Within HSE06, Sb substituting for Ge in Ni2Ge in P63/mmc (1 in 12) (remark: doubtful: it includes the strain energy of another functional's geometry) is found to have a ΔE_sub of 0.54 eV.
Mn incorporated on the Rh sublattice in CsCl-type RhIn in Pm-3m (site fraction 1/16) was studied in r2SCAN+rVV10, where its DOS within ~0.4 eV of E_F equals 0.401 states/eV per atom.